Within r2SCAN, the (041) surface of orthorhombic AlNbHf2 [Cmcm] is found to have a workfunction of 3.88 eV. Within r2SCAN, orthorhombic AlTi2B2 [Cmmm] is found to have a computed bandgap of 0.00 eV. Ca5V3O12 [Pnma] was studied in HSE06, where its computed bandgap equals 0.62 eV. Within r2SCAN, monoclinic Cd6Sr11Sb12 [C2/m] is found to have a net magnetic moment μ of 0.00 μB per atom.